Simulation summary

Within PBE0, a La_Hf-La_Hf pair in orthorhombic HfO₂ (hafnium oxide) (space group No. 29) (remark: the host may rearrange around La_Hf–La_Hf(+1); the host may rearrange around La_Hf(+1)) is found to have a binding energy (> 0 is attractive) for La_Hf⁰ + La_Hf⁺¹ → (La_Hf–La_Hf)⁺¹ of 0.54 eV.
A Ca_Al-Va_Al pair in wurtzite aluminum nitride was studied in HSE06 (remark: Ca_Al–v_Al can rearrange into a lower defect; v_Al can rearrange into a lower defect), where its binding energy (> 0 is attractive) for Ca_Al⁻¹ + Va_Al⁻¹ → (Ca_Al–Va_Al)⁻² equals -0.07 eV and its binding energy (> 0 is attractive) for Ca_Al⁻¹ + Va_Al⁻² → (Ca_Al–Va_Al)⁻³ equals -0.34 eV.
Within PBE0, a Va_O-Hᵢ pair in beta-gallium oxide is found to have a binding energy (> 0 is attractive) for Va_O⁺² + Hᵢ⁺¹ → (Va_O–Hᵢ)⁺³ of -0.51 eV.
Cl on O's site next to Mg on Zr's site in monoclinic ZrO2 (space group P21/c) was studied in PBE0, where its binding energy (> 0 is attractive) for Cl_O⁺¹ + Mg_Zr⁻² → (Cl_O–Mg_Zr)⁻¹ equals 1.66 eV and its binding energy (> 0 is attractive) for Cl_O⁰ + Mg_Zr⁻² → (Cl_O–Mg_Zr)⁻² equals 1.33 eV.
Within r²SCAN, an O_C-Va_Si pair in 4H-silicon carbide (remark: v_Si can rearrange into a lower defect) is found to have a binding energy (> 0 is attractive) for O_C⁺² + Va_Si⁻¹ → (O_C–Va_Si)⁺¹ of 3.37 eV, a binding energy (> 0 is attractive) for O_C⁺¹ + Va_Si⁻¹ → (O_C–Va_Si)⁰ of 4.45 eV, a binding energy (> 0 is attractive) for O_C⁰ + Va_Si⁻¹ → (O_C–Va_Si)⁻¹ of 4.80 eV and a binding energy (> 0 is attractive) for O_C⁰ + Va_Si⁻² → (O_C–Va_Si)⁻² of 4.85 eV.
A Hf_Y-Zr_Y pair in cubic yttrium oxide was studied in r²SCAN, where its binding energy (> 0 is attractive) for Hf_Y⁺¹ + Zr_Y⁺¹ → (Hf_Y–Zr_Y)⁺² equals -0.30 eV, its binding energy (> 0 is attractive) for Hf_Y⁺¹ + Zr_Y⁰ → (Hf_Y–Zr_Y)⁺¹ equals 0.01 eV and its binding energy (> 0 is attractive) for Hf_Y⁰ + Zr_Y⁰ → (Hf_Y–Zr_Y)⁰ equals 0.16 eV.
A B_Ga-In_Ga pair in zinc-blende gallium arsenide was studied in HSE06, where its binding energy (> 0 is attractive) for EF at the VBM equals 0.05 eV, its binding energy (> 0 is attractive) for EF at midgap equals 0.05 eV, its binding energy (> 0 is attractive) for EF at the CBM equals 0.05 eV and its binding energy (> 0 is attractive) for neutral defects equals 0.05 eV.
Within HSE06, a Cd_Ga-S_N pair in wurtzite gallium nitride is found to have a binding energy (> 0 is attractive) for EF at the VBM of 0.15 eV, a binding energy (> 0 is attractive) for EF at midgap of 0.57 eV, a binding energy (> 0 is attractive) for EF at the CBM of 0.57 eV and a binding energy (> 0 is attractive) for neutral defects of 3.30 eV.